First-principles data

PBE+SOC run on CsCl-type OsSi, shear strain of +4.5% between the [110] and [001] directions (remark: doubtful) finished: average DOS within approximately ±0.2 eV of the Fermi level = 0.110 states/eV per atom
PBE run on rock-salt ErSb, +2% equibiaxial strain in (111), other strain components zero finished: average DOS within approximately ±0.2 eV of the Fermi level = 2.289 states/eV per atom, average Fermi velocity = 1.090 10⁵ m/s, spin polarisation in the vicinity of the Fermi level = -77.76 %, largest local magnetic moment (spin contribution) = 2.597 Bohr magnetons, strain energy = -103.9 meV/atom, average in-plane normal stress (+ tensile, − compressive) = 2.084 GPa [experiment: unstrained ErSb (Fm-3m): ordered moment = 7 μB (for Er)]
LAK run on MoReTe4 in P-6m2, No. 187 finished: average DOS within approximately ±0.2 eV of the Fermi level = 0.247 states/eV per atom, spin polarisation in the vicinity of the Fermi level = 99.00 %, largest local magnetic moment (spin contribution) = 1.237 Bohr magnetons
PBE run on Mo3Ru3P2 in Pm, No. 6 finished: average DOS within approximately ±0.2 eV of the Fermi level = 0.730 states/eV per atom
LDA run on Pb3Si5 in C222 finished: average DOS within approximately ±0.2 eV of the Fermi level = 0.415 states/eV per atom
r2SCAN run on TaSe2, ultrathin sheet finished: average DOS within approximately ±0.2 eV of the Fermi level = 0.560 states/eV per atom
PBE+D4 run on HAsTe3 in R-3, No. 148, P = 2 GPa finished: average DOS within approximately ±0.2 eV of the Fermi level = 0.444 states/eV per atom
WC run on SrCaTa2O6 in I-42m, No. 121 finished: average DOS within approximately ±0.2 eV of the Fermi level = 0.273 states/eV per atom
r2SCAN run on AuTe2I in Pmma, No. 51, shear strain of +4.5% between the [010] and [100] directions (remark: doubtful) finished: average DOS within approximately ±0.2 eV of the Fermi level = 0.103 states/eV per atom
PBEsol run on Sb2GaP2As in P3m1 finished: average DOS within approximately ±0.2 eV of the Fermi level = 0.263 states/eV per atom
r2SCAN run on S in Pbam finished: average DOS within approximately ±0.2 eV of the Fermi level = 0.419 states/eV per atom, average Fermi velocity = 8.987 10⁵ m/s
r2SCAN run on Ru3PtVSi5 in P4mm, No. 99 finished: average DOS within approximately ±0.2 eV of the Fermi level = 0.337 states/eV per atom
WC run on Ti5NiBSi2 in Amm2, No. 38, +2% biaxial strain parallel to (001) finished: average DOS within approximately ±0.2 eV of the Fermi level = 0.950 states/eV per atom, strain energy = 10.11 meV/atom, average in-plane normal stress (+ tensile, − compressive) = 5.627 GPa
LDA run on Ti6BiSb in P-6m2, No. 187 finished: average DOS within approximately ±0.2 eV of the Fermi level = 1.517 states/eV per atom
LDA run on cubic BaPbO3 (remark: doubtful) finished: average DOS within approximately ±0.2 eV of the Fermi level = 0.145 states/eV per atom
WC run on NbVO4 in Cmmm, No. 65, [001] axis strained by +2.25%, remaining dimensions unchanged finished: average DOS within approximately ±0.2 eV of the Fermi level = 0.637 states/eV per atom, spin polarisation in the vicinity of the Fermi level = 93.01 %, largest local magnetic moment (spin contribution) = 1.716 Bohr magnetons